{"formula": "GaPt₂CaSi", "sg": "P4/nmm", "xc": "DFT-PBEsol", "mean density of states in a window of roughly ±0.2 eV centred on EF [states/eV per atom]": 0.558}
{"formula": "RbMgCrCl6", "sg": "P312", "case": "on the lattice of RbMgCrBr6", "xc": "DFT-HSE06", "net magnetic moment μ [μ_B/atom]": 0.33}
{"formula": "monoclinic Cu₂SiS₃", "case": "at 5 GPa", "xc": "DFT-r2SCAN", "cell volume per atom [Å^3/atom]": 16.6}
{"formula": "Cd₇S₅SeTe", "sg": "R3m", "case": "at 4.5 GPa", "xc": "DFT-r2SCAN", "mean density of states in a window of roughly ±0.4 eV centred on EF [states/eV per atom]": 0.086}
{"formula": "CrLiCs₂H₆", "sg": "P3̄m1", "case": "on the lattice of Rb2LiCrH6", "xc": "DFT-PBEsol", "theoretical band gap Eg [eV]": 2.22}
{"formula": "W₂V₃", "sg": "C2/m", "xc": "DFT-PBEsol", "theoretical band gap Eg [eV]": 0.00}
{"formula": "Al₃Cu₂Ce", "sg": "P6/mmm", "xc": "SevenNet-0 (machine-learned potential)", "lowest optical phonon frequency at Γ (imaginary shown as negative) [cm⁻¹]": 79.11}
{"formula": "AgTaO3", "sg": "Pm-3m", "xc": "DD-r²SCANH", "theoretical band gap Eg [eV]": 3.65}
{"formula": "HgAg₃", "sg": "Pm3̄m", "xc": "DFT-r2SCAN", "lowest optical phonon frequency at Γ (imaginary shown as negative) [cm⁻¹]": 79.44}
{"formula": "Ag₃Mg", "sg": "Pmmn", "xc": "DFT-r2SCAN", "mean density of states in a window of roughly ±0.2 eV centred on EF [states/eV per atom]": 0.256}
{"formula": "PdAgZnAl", "sg": "F-43m", "case": "on the lattice of PdAgZnIn", "xc": "r²SCAN+SOC", "theoretical band gap Eg [eV]": 0.00}
{"formula": "Sc₂SbSe", "sg": "R3̄m", "case": "-1.2% biaxial strain in the (11-20) plane", "xc": "DFT-r2SCAN", "lattice parameter along the a axis [Å]": 3.975, "lattice constant c [Å]": 19.53, "mass density [g/cc]": 5.364, "mean NN distance [Å]": 2.776, "shortest Se nearest-neighbour distance [Å]": 2.748, "maximum distance from Se to its first-shell neighbors [Å]": 2.784}
{"formula": "TiNbN", "sg": "P4/nmm", "case": "on the lattice of NbCrN", "xc": "r²SCAN+rVV10", "mean density of states in a window of roughly ±0.2 eV centred on EF [states/eV per atom]": 0.717}
{"formula": "RuAlO₃", "sg": "Pm3̄m", "xc": "MACE-MPA-0 (machine-learned potential)", "formation energy from the elements [eV per atom]": -0.70}
{"formula": "AlNi₃Mn₂S₈", "sg": "R3̄m", "xc": "PET-OMat-S (machine-learned potential)", "cell volume per atom [Å^3/atom]": 16.5}
{"formula": "Li₂MgSiS₄", "sg": "C2", "xc": "PBEsol+D3(BJ)", "remark": "doubtful: it includes the strain energy of another functional's geometry", "ΔE relative to the I4̄2m configuration [meV atom⁻¹]": -4.900}